DFT results

| compound | symmetry | case | theory | result |
|---|---|---|---|---|
| InGaAlSb3 | Cm | +3% uniaxial strain along [001] | DFT (r2SCAN) | strain-induced change in total energy 4.836 meV per atom; tension-positive uniaxial stress 1.708 GPa |
| HfTi2Cu4Si4 | Imm2, no. 44 | (010) biaxial strain, ε = +0.5% | CHGNet 0.3.0 (machine-learned potential) | strain-induced change in total energy 0.343 meV per atom; ⟨σ_∥⟩ (tension positive) 0.785 GPa |
| Cu2CdSiSe2Te2 | C2, no. 5 | under uniaxial strain of -3% in the [001] direction | PET-OMAD-S (machine-learned potential) | strain-induced change in total energy 2.680 meV per atom; tension-positive uniaxial stress -1.117 GPa |
| BeCu4S5 | R3m, no. 160 | (11-20) biaxial strain, ε = +1% | MACE-MPA-0 (machine-learned potential) | strain-induced change in total energy 1.336 meV per atom; ⟨σ_∥⟩ (tension positive) 1.235 GPa |